DFT results

| crystal | symmetry | case | theory | remark | result |
|---|---|---|---|---|---|
| KLi₆O₆Ta | #166 | CB electrons | r2SCAN + spin-orbit coupling | - | Seebeck coefficient S at room temperature and doping concentration 1e+18 cm⁻³ -726 uV/K; Seebeck coefficient S at room temperature and doping concentration 1e+19 cm⁻³ -528 uV/K; Seebeck coefficient S at room temperature and doping concentration 1e+20 cm⁻³ -331 uV/K; Seebeck coefficient S at room temperature and doping concentration 1e+21 cm⁻³ -144 uV/K |
| cerium niobate | #15 | at 600 K | r2SCAN+U | - | a-axis lattice thermal conductivity of a single 100 nm grain 1.7 W/(m K); intragrain lattice thermal conductivity along b for a grain size of 100 nm 1.5 W/(m K); c-axis κph within one 100 nm crystallite 1.9 W/(m K) |
| AsMgO₆Sb | #163 | - | DFT-r2SCAN | - | static dielectric constant ε0 10 |
| lithium iron(III) pyrophosphate | #4 | - | r2SCAN+U | - | specific heat at constant volume at 298 K 0.742 kJ/(kg K) |
| F₇GeY | #14 | at 600 K | DFT-r2SCAN | - | ω at 50% κph accumulation (100 nm grains) 56 cm-1; ω at 90% κph accumulation (100 nm grains) 266 cm-1 |
| CdSe₅Zn₄ | #119 | - | DFT-r2SCAN | signs depend on the cell's orientation | d31 (SHG) -25.8 pm/V |
| BaCr₂S₄ | #59 | - | DFT-r2SCAN | - | distance between the nearest chromium and sulfur atoms 2.39 Å; distance between the nearest barium and sulfur atoms 3.02 Å |
| Na3AgS2 | Ibam | electrons | HSE06 + spin-orbit coupling | - | Seebeck coefficient S at T = 600 K and doping concentration 1e+18 cm⁻³ -464 uV/K; Seebeck coefficient S at T = 600 K and doping concentration 1e+19 cm⁻³ -270 uV/K; Seebeck coefficient S at T = 600 K and doping concentration 1e+20 cm⁻³ -105 uV/K |